Calculated properties

When Ag2HgSe2 (space group P21/c) is calculated with a fit to the RPA's screening (on r2SCAN's bands), the range-separation parameter μ is 1.27 Å⁻¹.
When InGa3N4 (space group P-43m) is calculated with HSE06, the smallest vertical energy difference, up to 5 eV, between the electron band and the next band near the conduction band edge in HSE06 is 2.13 eV.
We ran derived from HSE06+D3, and from the study of doping limits (r2SCAN, against HSE06's band edges) on HgBeTe2 (space group I-42d) and found that its doping-limit window width is 1.72 eV.
We ran r2SCAN on Na6CuGe2 (10-10) (space group R-3m) and found that its work function φ is 2.43 eV.
We ran r2SCAN on Zr2Rh (space group I4/mmm) and found that its incompressibility is 141 GPa.
When Mg24Ni7PdO32 (space group Pm-3m) is calculated with r2SCAN+U, the net magnetization is 0.00 μB per atom.
We ran r2SCAN on a neutral Al monovacancy (V_Al) in AlRuO4 (space group P21/c) (Al-rich growth conditions) and found that its E_f is 10.49 eV.
We ran r2SCAN on the (111) surface of Nb3Co3C (space group Fd-3m) and found that its surface energy σ is 2.40 J m-2.
We ran LDA on the (210) surface of Mo3Al2C (space group P4132) and found that its work function φ is 4.56 eV.
We ran r2SCAN on SrInAlTe4 (space group I222) and found that its atomic volume is 35.1 Å³/atom.
When LaAl11 (411) (space group I41/amd) is calculated with r2SCAN, the surface energy σ is 0.96 J m-2.
We ran r2SCAN on an interstitial H atom (H_i) in RuCu2Zn5 (space group I4/mmm) and found that its net cell magnetic moment change ΔM for one added H atom is 0.00 Bohr magnetons.
We ran r2SCAN+U on Ti4VO8 (10-1) (space group P1) and found that its adsorption energy of CO at a cation site is -1.29 eV.
We ran r2SCAN on HfMnSi (space group Pnma) and found that its incompressibility is 137 GPa.
When an interstitial H atom (H_i) in Sn3GeO5 (space group P21) is calculated with r2SCAN, against HSE06's band edges, the donor depth below Ec is 1.27 eV, the acceptor ionization energy ΔEA from the valence band edge is 1.06 eV, the energy separation between the deepest defect level and the nearest band edge is 1.06 eV and the H⁺ interstitial formation energy at the top of the valence band (chemical potential from H2 gas) is 0.39 eV.
We ran r2SCAN+U, at the ground state's structure on apatite-type Ba2La3Si3O12F and found that its Ce(III) 5d level depth below EC (est.) is 0.92 eV.
We ran r2SCAN+rVV10 on CuHg2GaSe4 (space group I-42m) and found that its density is 7.05 g/cm3, its energy relative to competing phases is 24 meV per atom and its cohesive energy per atom is 2.80 eV atom⁻¹.
We ran r2SCAN on BaGeTeO6 (space group P312) and found that its density is 5.44 g/cm3, its energy relative to competing phases is -55 meV per atom and its cohesive energy per atom is 4.76 eV atom⁻¹.
We ran r2SCAN on ordered Ba0.125Sr1.875NbO3N (space group Cm) and found that its net magnetization is 0.00 μB per atom.
When a neutral O vacancy in CsAlSiO4 (space group Pnma) is calculated with r2SCAN, the ΔM_tot per vacancy is 0.00 Bohr magnetons.
When a (001)-oriented surface of iron titanium trioxide (FeTiO3) (space group P-1) is calculated with r2SCAN+U, the adsorption energy of H2O at a cation site is -0.77 eV, the adsorption energy of NH3 at a cation site is -0.97 eV and the adsorption energy difference (H2O minus NH3) at a metal or metalloid cation site is 0.20 eV.
We ran G0W0 with the Bethe-Salpeter equation (from r2SCAN) on CeTeO5 (space group C2/c) and found that its computed Eg^opt (G0W0+BSE) is 3.52 eV, its lowest zero-momentum exciton energy EX (G0W0/BSE) is 3.60 eV and its computed excitonic binding energy entering the optical bandgap is 0.74 eV.
When LaRhBi2 (space group P4/nmm) is calculated with r2SCAN+rVV10, the atomic volume is 26.5 Å³/atom.
When Sr24Ca7RhO32 (space group Pm) is calculated with r2SCAN, the atomic volume is 16.4 Å³/atom.